CCSD(T)//ωB97X-D3(BJ) run on the gas-phase ligand exchange NbF5 + SiH2I2 → NbF4I + SiH2FI (remark: not checked against measurements) finished: ΔH of reaction at 298 K = -18.4 kJ mol⁻¹
HSE06+rVV10 on r2SCAN+rVV10 geometries run on Cs/1T-PtSe2 monolayer with one upper-face Se monovacancy (one Cs atom, no substrate) (remark: the same calculation in r2SCAN+rVV10 missed its lab check) finished: binding energy at the global-minimum site with respect to the free atom, positive if bound = 3.30 eV, energy of the transition state for crossing the sheet, with the free atom as zero = 2.39 eV, energy relative to an adatom on the pristine sheet at its deepest site = -1.16 eV, energy at the through-sheet saddle point with respect to an adatom on the defect-free sheet = 4.52 eV
ωB97M-V/SMD//B3LYP-D4 run on transformation of Si(OH)(CH3)2(OSiH3) plus H2O into Si(OH)2(CH3)2 plus SiH3(OH) under aqueous conditions, undissociated molecules at 1 mol/L in pure water, no explicit solvent (remark: checked against only a few measurements) finished: ΔG_rxn at 25 °C = 6.8 kJ mol⁻¹, electronic reaction energy = 20.9 kJ mol⁻¹
r2SCAN run on bcc Mo, vacancy-assisted diffusion of substitutional titanium on molybdenum sites, path: the lowest for long-range travel (remark: a rival form or path lies close; the same calculation in PBEsol missed its lab check) finished: ΔP_min, lowest principal value of the transition-state elastic dipole tensor less the orientational average of the ground-state one (P > 0 for expansion) = -4.0 eV, middle principal value of the elastic dipole difference between the transition state and the orientational average of the ground state, positive for expansion = 3.3 eV, ΔP_max, largest principal elastic dipole of the transition state after subtracting the orientation-averaged ground-state dipole (positive for dilatation of the crystal) = 3.4 eV